r2SCAN with semicore states predicts that an O atom (bonded to 4 Zn at 1.94 to 2.11 Å) in amorphous InGaZnO4 (defect-free, quenched sample 2) (remark: such values missed their lab check; a learned potential made the glass) has a quadrupole coupling C_Q of ¹⁷O of 1.67 MHz.